Computed values

Calculations on trigonal BeCaO₂ (P3₁21) with r²SCAN yield a B_0 of 144 GPa. With r²SCAN, we obtain for hexagonal Al₂Mg₃Y₃Si (P6̄2m) a B_0 of 63 GPa.